1. hexagonal La-Mg-Ga compound LaMgGa4 (space group P6/mmm): r²SCAN number of electrons in occupied 4p states per Ga atom 2.2, centroid of the occupied Ga 4p PDOS (EF = 0) -3.23 eV
2. monoclinic Ac4 N2 S1 Te2 (space group C2/m): r2SCAN+rVV10 number of electrons in occupied 5s states per Te atom 1.6, DOS-weighted average of E − E_VBM over occupied Te 5s states -9.96 eV, number of electrons in occupied 5p states per Te atom 4.5, DOS-weighted average of E − E_VBM over occupied Te 5p states -1.58 eV, number of electrons in occupied 3p states per S atom 4.5, DOS-weighted average of E − E_VBM over occupied S 3p states -2.92 eV
3. tetragonal As1 Ca2 Pt4 Si3 (space group P-4m2): r²SCAN number of electrons in occupied 5d states per Pt atom 9.0, centroid of the occupied Pt 5d PDOS (EF = 0) -4.30 eV, number of electrons in occupied 3p states per Si atom 3.0, centroid of the occupied Si 3p PDOS (EF = 0) -4.13 eV, number of electrons in occupied 4s states per As atom 1.7, centroid of the occupied As 4s PDOS (EF = 0) -11.97 eV
4. trigonal potassium lanthanum molybdenum oxide (KLaMo2O8) (space group P-3m1): r²SCAN number of electrons in occupied 4d states per Mo atom 3.4, DOS-weighted average of E − E_VBM over occupied Mo 4d states -3.08 eV, number of electrons in occupied 2p states per O atom 4.7, DOS-weighted average of E − E_VBM over occupied O 2p states -1.39 eV
5. Ba5SnI4 (space group I4/m): r2SCAN+rVV10 number of electrons in occupied 5p states per I atom 5.7, centroid of the occupied I 5p PDOS (EF = 0) -5.55 eV
6. monoclinic calcium magnesium manganese selenide (Ca2MgMnSe4) (space group P2/m): r²SCAN number of electrons in occupied 3d states per Mn atom 5.3, DOS-weighted average of E − E_VBM over occupied Mn 3d states -2.77 eV, number of electrons in occupied 4p states per Se atom 5.3, DOS-weighted average of E − E_VBM over occupied Se 4p states -2.24 eV
7. triclinic C6H6CdN10O2S (space group P-1): r2SCAN+rVV10 number of electrons in occupied 4d states per Cd atom 10, DOS-weighted average of E − E_VBM over occupied Cd 4d states -6.77 eV, number of electrons in occupied 2p states per C atom 2.7, DOS-weighted average of E − E_VBM over occupied C 2p states -5.60 eV, number of electrons in occupied 2p states per O atom 4.7, DOS-weighted average of E − E_VBM over occupied O 2p states -5.00 eV
8. tetragonal La-Ir-Ag compound La5Ir2Ag (space group I4/mcm): r²SCAN number of electrons in occupied 4d states per Ag atom 9.8, centroid of the occupied Ag 4d PDOS (EF = 0) -4.97 eV
9. orthorhombic strontium gallium germanide (SrGa2Ge2) (space group Pnma): r²SCAN number of electrons in occupied 4s states per Ga atom 1.1, centroid of the occupied Ga 4s PDOS (EF = 0) -7.24 eV, number of electrons in occupied 4p states per Ga atom 2.2, centroid of the occupied Ga 4p PDOS (EF = 0) -4.22 eV, number of electrons in occupied 4s states per Ge atom 1.3, centroid of the occupied Ge 4s PDOS (EF = 0) -8.99 eV
10. rhombohedral palladium aluminum germanide (Pd4Al3Ge) (space group R3): r²SCAN number of electrons in occupied 4p states per Ge atom 2.7, centroid of the occupied Ge 4p PDOS (EF = 0) -4.70 eV
11. tetragonal Mg-Ag-In compound Mg4Ag15In (space group P4/mmm): r²SCAN number of electrons in occupied 4d states per Ag atom 9.9, centroid of the occupied Ag 4d PDOS (EF = 0) -5.10 eV, number of electrons in occupied 5s states per In atom 1.5, centroid of the occupied In 5s PDOS (EF = 0) -5.89 eV, number of electrons in occupied 5p states per In atom 2.7, centroid of the occupied In 5p PDOS (EF = 0) -3.27 eV
12. trigonal Tl-Pb compound Tl2Pb7 (space group P-31m): r²SCAN number of electrons in occupied 6p states per Pb atom 2.1, centroid of the occupied Pb 6p PDOS (EF = 0) -2.68 eV
13. tetragonal Ir-Pd-Pt compound IrPdPt6 (space group P4/mmm): r²SCAN number of electrons in occupied 5d states per Ir atom 7.9, centroid of the occupied Ir 5d PDOS (EF = 0) -3.30 eV, number of electrons in occupied 4d states per Pd atom 9.2, centroid of the occupied Pd 4d PDOS (EF = 0) -2.86 eV, number of electrons in occupied 5d states per Pt atom 8.9, centroid of the occupied Pt 5d PDOS (EF = 0) -3.55 eV
14. cubic Rb-Au compound RbAu (space group Pm-3m): r²SCAN number of electrons in occupied 4p states per Rb atom 6.0, DOS-weighted average of E − E_VBM over occupied Rb 4p states -11.65 eV, number of electrons in occupied 5d states per Au atom 9.9, DOS-weighted average of E − E_VBM over occupied Au 5d states -2.80 eV
15. rhombohedral Sc-Ni-Pd-In compound Sc4Ni2PdIn (space group R-3m): r²SCAN number of electrons in occupied 5s states per In atom 1.2, centroid of the occupied In 5s PDOS (EF = 0) -6.24 eV, number of electrons in occupied 5p states per In atom 2.9, centroid of the occupied In 5p PDOS (EF = 0) -2.39 eV
16. In3O2F5 (space group Pnma): r²SCAN number of electrons in occupied 2p states per F atom 5.5, DOS-weighted average of E − E_VBM over occupied F 2p states -3.57 eV
17. triclinic C30H26Co3O16 (space group P-1): r2SCAN+rVV10 number of electrons in occupied 3d states per Co atom 7.2, DOS-weighted average of E − E_VBM over occupied Co 3d states -1.88 eV, number of electrons in occupied 1s states per H atom 0.5, DOS-weighted average of E − E_VBM over occupied H 1s states -7.36 eV, number of electrons in occupied 2p states per C atom 2.5, DOS-weighted average of E − E_VBM over occupied C 2p states -5.98 eV
18. cubic Ta-Co-Ru-In compound TaCoRuIn (space group F-43m): r²SCAN number of electrons in occupied 5s states per In atom 1.1, centroid of the occupied In 5s PDOS (EF = 0) -7.19 eV, number of electrons in occupied 5p states per In atom 2.5, centroid of the occupied In 5p PDOS (EF = 0) -3.73 eV
19. tetragonal Y-Mg-Zn compound Y4MgZn5 (space group P4/mmm): r²SCAN number of electrons in occupied 4d states per Y atom 2.6, centroid of the occupied Y 4d PDOS (EF = 0) -1.78 eV, number of electrons in occupied 3d states per Zn atom 9.9, centroid of the occupied Zn 3d PDOS (EF = 0) -7.28 eV
20. MnP-type CoP: r²SCAN number of electrons in occupied 3d states per Co atom 8.0, centroid of the occupied Co 3d PDOS (EF = 0) -2.77 eV, number of electrons in occupied 3p states per P atom 3.6, centroid of the occupied P 3p PDOS (EF = 0) -5.55 eV
21. trigonal Rh-Pt-In compound Rh2PtIn3 (space group P-3m1): r²SCAN number of electrons in occupied 5p states per In atom 2.0, centroid of the occupied In 5p PDOS (EF = 0) -4.40 eV
22. hexagonal Ba-Ca-Ag compound BaCa2Ag6 (space group P6/mmm): r²SCAN number of electrons in occupied 5p states per Ba atom 6.0, centroid of the occupied Ba 5p PDOS (EF = 0) -13.94 eV, number of electrons in occupied 4d states per Ag atom 9.9, centroid of the occupied Ag 4d PDOS (EF = 0) -4.91 eV
23. tetragonal La-Y-Al compound La2YAl (space group P4mm): r²SCAN number of electrons in occupied 5d states per La atom 2.3, centroid of the occupied La 5d PDOS (EF = 0) -1.06 eV, number of electrons in occupied 4f states per La atom 0.1, centroid of the occupied La 4f PDOS (EF = 0) -0.69 eV, number of electrons in occupied 4d states per Y atom 2.0, centroid of the occupied Y 4d PDOS (EF = 0) -1.31 eV
24. triclinic C7H12Li2O11S (space group P-1): r2SCAN+rVV10 number of electrons in occupied 1s states per H atom 0.4, DOS-weighted average of E − E_VBM over occupied H 1s states -7.56 eV, number of electrons in occupied 2p states per C atom 2.5, DOS-weighted average of E − E_VBM over occupied C 2p states -5.40 eV, number of electrons in occupied 2p states per O atom 4.9, DOS-weighted average of E − E_VBM over occupied O 2p states -4.60 eV